Calculated properties

* AsCuGeTe (R3m, #160): r²SCAN phonon mean free path at which the normalized cumulative κ_L reaches 0.5 (BTE with r2SCAN, T = 300 K) 66.0 nm, four-phonon (4ph) share of scattering among the phonons responsible for heat transport at 300 K from the Peierls–Boltzmann equation in r2SCAN 11.5 %, lattice thermal conductivity enhancement on isotopic purification at 300 K (r2SCAN) 2.9 %